DFT results

orthorhombic MnFe5PtCo in No. 38 by MACE-MPA-0 (machine-learned potential) → compression modulus 178 GPa
Ti8SiGeC4S2 in Imm2, at 4 GPa by DFT-PBEsol → average volume per atom 12 Å^3/atom
cubic cadmium(II) telluride, [001], [110] shear strain component = +4.5% by B3LYP → computed lowest direct bandgap 1.646 eV; vs expt.: unstrained CdTe (F-43m): band gap = 1.45 eV (298 K)
orthorhombic Ta2W3N5 in No. 38 by PET-OMat-S (machine-learned potential) → average volume per atom 11 Å^3/atom
tetragonal LiZnCdGaSe4 in No. 82, +2.25% isotropic strain within the (110) plane by mTASK → hole effective mass (harmonic mean over directions) 0.502 mₑ
orthorhombic Al6P4SbAs in No. 21 by HLE16 → mean clamped-ion dielectric constant 7.351, orientationally averaged refractive index in the long-wavelength limit 2.711
hexagonal Cu4AlGaO7 in No. 194 by DFT-PBEsol (remark: doubtful) → average volume per atom 11 Å^3/atom
monoclinic HfV2SnS8 in No. 10, in the TiV2SnS8 lattice by HISS → maximum spin magnetic moment on a single atom 1.698 μ_B
orthorhombic YNiCu in No. 51 by DFT-r2SCAN → longest center-to-vertex distance in the Y coordination polyhedron 3.131 angstrom
VCu3 in Pm-3m by WC → electronic density of states near the Fermi level (within about 0.2 eV) 0.667 states/eV per atom, Fermi velocity averaged over the Fermi surface 3.511 10⁵ m/s, near-EF spin polarization -12.98 %, maximum spin magnetic moment on a single atom 1.962 μ_B
orthorhombic ordered Mg0.2Hg0.4Zn0.4Te in No. 44 by DFT-HSE06 → average volume per atom 32 Å^3/atom
TiAs2O6F2 in P-3m1, on the lattice of TiP2O6F2 by rev-vdW-DF2 (remark: doubtful) → hole effective mass (harmonic mean over directions) 1.790 mₑ